{"compound": "unsupported 4-cation-layer (001) slab cleaved from ferroelectric o-ZrO₂ (Pca21)", "system": "polar axis along c, 2 × (O → 2 F) per face per 27 Å² cell, face polarity as cut", "method": "one-shot HSE06 on r2SCAN+rVV10 orbitals and geometries", "remark": "not checked against measurements; the film left that phase as it relaxed, and what it became depends on the search; rough, as the bare film leaves this phase", "oxygen-to-fluorine substitution energy of the bare film per O replaced by 2 F (reactant HF, byproduct H₂O, negative if favorable) [eV]": -2.346}
{"compound": "a free-standing (110) film of 8 cation layers cut from cubic (Fm-3m) HfO2", "system": "with 2 H2O taken up on each face per 36 Å² cell", "method": "PBEsol on r2SCAN+rVV10 geometries", "remark": "the same calculation in r2SCAN+rVV10 missed its lab check; the film left that phase as it relaxed, and what it became depends on the search; rough, as the bare film leaves this phase", "ΔE per adsorbed H₂O with respect to the clean film (negative when adsorption is favored) [eV]": -1.863}
{"compound": "a free-standing (001) film of 2 cation layers cut from polar orthorhombic (Pca21) Hf0.5Zr0.5O2", "system": "polar axis c, Hf and Zr in alternate planes, with 1 × (OH⁻ added on the positive face and H⁺ added on the negative face) per 26 Å² cell", "method": "HSE06 on r2SCAN+rVV10 geometries", "remark": "not checked against measurements; it may have no barrier to the lower form; rough, as the bare film leaves this phase; only metastable", "reaction energy ΔE per +/− charge pair deposited on the surfaces of the adsorbate-free slab, with H₂O as reactant (negative if downhill) [eV]": -0.421}